Simulation summary

Task: estimate the ωB97X-D3(BJ) result for the transition state of the gas-phase protolysis NiCp2 + CH3CH2OH → Ni(CH3CH2O)Cp + CpH (triplet path).
Answer: interatomic distance R(H-C) of the incipient bond 1.29 Å and Mayer bond order (MBO) of the H–C bond being formed 0.59

Task: estimate the ωB97X-D3(BJ) result for the transition state of the gas-phase protolysis Pt(MeCp)(CH3)3 + (CH3)3CNH2 → Pt((CH3)3CNH)(MeCp)(CH3)2 + CH4 (singlet path).
Answer: interatomic distance R(H-C) of the incipient bond 1.36 Å and Mayer bond order (MBO) of the H–C bond being formed 0.53

Task: estimate the ωB97X-D3(BJ) result for the product complex of the gas-phase protolysis Rh(EtCp)(cod) + HI → Rh(cod)I + EtCpH (singlet; EtCpH: 1-ethylcyclopentadiene, cod: 1,5-cyclooctadiene).
Answer: H–C distance (bond formed in the reaction) 1.09 Å and Mayer bond order (MBO) of the H–C bond created during the reaction 0.94

Task: estimate the ωB97X-D3(BJ) result for the transition state of the gas-phase protolysis Rh(EtCp)(chd) + PH3 → Rh(PH2)(chd) + EtCpH (singlet path; EtCpH: 1-ethylcyclopentadiene, chd: 1,3-cyclohexadiene).
Answer: interatomic distance R(H-C) of the incipient bond 1.38 Å and Mayer bond order (MBO) of the H–C bond being formed 0.45